PET-OMAD-S (machine-learned potential) gives D024 Pt3Ti (+2% biaxial strain parallel to (0001), zero out-of-plane strain) a strain energy Es of 19.42 meV/atom and an average in-plane normal stress (+ tensile, − compressive) of 9.902 GPa. PET-MAD-S 1.6 (machine-learned potential) predicts that Al2MoTi3 (No. 65) (under biaxial strain of -3% in the (100) plane) has a strain energy Es of 23.78 meV/atom and an average in-plane normal stress (+ tensile, − compressive) of -8.485 GPa. r2SCAN+SOC gives CuAuSn (I4/mmm) (+2% biaxial strain in the (001) plane) (remark: doubtful) a strain energy Es of 4.567 meV/atom. r2SCAN gives Ga6PAs5 (Cm) (-3% biaxial strain in the (010) plane) a strain energy Es of 22.32 meV/atom and an average in-plane normal stress (+ tensile, − compressive) of -5.388 GPa. PBEsol gives SrSn2Se3 (Immm) (+2.4% uniaxial strain along [010]) a strain energy Es of 5.602 meV/atom and a σ_uniaxial (tensile > 0) of 2.696 GPa. r2SCAN predicts that In2Ga2GeO8 (C2/m) (-3% biaxial strain in the (001) plane, other dimensions held) has a strain energy Es of 28.78 meV/atom and an average in-plane normal stress (+ tensile, − compressive) of -11.80 GPa. PBEsol predicts that rutile SnO2 (P42/mnm) (-0.8% uniaxial strain along [110]) has a strain energy Es of 0.885 meV/atom and a σ_uniaxial (tensile > 0) of -2.729 GPa. MACE-MPA-0 (machine-learned potential) predicts that MgPdPt4Sb (No. 123) (under biaxial strain of +1.5% in the (001) plane) has a strain energy Es of 4.056 meV/atom and an average in-plane normal stress (+ tensile, − compressive) of 2.438 GPa. PET-OMat-S (machine-learned potential) gives Co2NiAl (Fm-3m) (+1.6% uniaxial strain along [111], other dimensions held) a strain energy Es of 3.328 meV/atom and a σ_uniaxial (tensile > 0) of 5.769 GPa. r2SCAN gives Cu7Sn3 (No. 12) (+3% [001] uniaxial strain, lateral dimensions fixed) (remark: doubtful: the k-mesh, or the interpolation on it, may be too coarse) a strain energy Es of 5.084 meV/atom and a σ_uniaxial (tensile > 0) of 3.287 GPa. PET-OMAD-S (machine-learned potential) gives B2 caesium bromide (under biaxial strain of -2.4% in the (110) plane) a strain energy Es of 4.653 meV/atom and an average in-plane normal stress (+ tensile, − compressive) of -0.873 GPa. r2SCAN gives Ag2Se3Sn (No. 36) (under biaxial strain of -4.5% in the (001) plane) a strain energy Es of 22.17 meV/atom and an average in-plane normal stress (+ tensile, − compressive) of -2.676 GPa. MACE-MPA-0 (machine-learned potential) predicts that Al3Zr5 (No. 140) ([001] axis strained uniaxially by -0.75%) has a strain energy Es of 0.482 meV/atom and a σ_uniaxial (tensile > 0) of -0.982 GPa. r2SCAN predicts that GeHf2O8Sn (No. 119) (strained +0.75% in shear between [110] and [001]) has a strain energy Es of 0.174 meV/atom and a shear component of the stress tensor of 0.515 GPa. PET-OMAD-S (machine-learned potential) gives In3N2Sb (P31m) (+2% uniaxial strain along [0001], other dimensions held) a strain energy Es of 4.016 meV/atom and a σ_uniaxial (tensile > 0) of 2.944 GPa. PET-OMat-S (machine-learned potential) gives BaCaAl4O8 (Pm) (-2.25% biaxial strain in the (100) plane) a strain energy Es of 9.440 meV/atom and an average in-plane normal stress (+ tensile, − compressive) of -6.114 GPa. PBEsol predicts that Ruddlesden–Popper Sr3Ti2O7 (I4/mmm) (+1.5% biaxial strain in the (100) plane) has a strain energy Es of 5.185 meV/atom and an average in-plane normal stress (+ tensile, − compressive) of 4.457 GPa. SevenNet-l3i5 (machine-learned potential) predicts that LaFeO3 (lanthanum iron oxide) (No. 74) (under biaxial strain of +1.6% in the (001) plane) has a strain energy Es of 4.873 meV/atom and an average in-plane normal stress (+ tensile, − compressive) of 3.830 GPa. r2SCAN+rVV10 gives PdPt5Ta4 (No. 123) ([100] axis strained uniaxially by +4.5%) (remark: doubtful) a strain energy Es of 25.75 meV/atom. SOGGA gives Ga2Al6N6AsP (Cm) (+2% uniaxial strain along [100]) a strain energy Es of 3.828 meV/atom and a σ_uniaxial (tensile > 0) of 4.820 GPa. rev-vdW-DF2 gives BiS2Sb3Se2Te2 (No. 6) (-3.6% [100] uniaxial strain, lateral dimensions fixed) a strain energy Es of 9.220 meV/atom and a σ_uniaxial (tensile > 0) of -2.865 GPa. LDA gives ordered Zr0.5Ti0.5S2 (No. 10) (under biaxial strain of +1.5% in the (100) plane) a strain energy Es of 3.986 meV/atom and an average in-plane normal stress (+ tensile, − compressive) of 2.555 GPa. PET-OMAD-S (machine-learned potential) predicts that Au2Sc2Zn3 (No. 12) (+2.4% biaxial strain parallel to (100), zero out-of-plane strain) has a strain energy Es of 13.60 meV/atom and an average in-plane normal stress (+ tensile, − compressive) of 4.981 GPa. r2SCAN+rVV10 predicts that Pt2Se10Sn2Ti (No. 156) ([1-100] axis strained uniaxially by +2.4%) has a strain energy Es of 4.473 meV/atom and a σ_uniaxial (tensile > 0) of 2.615 GPa.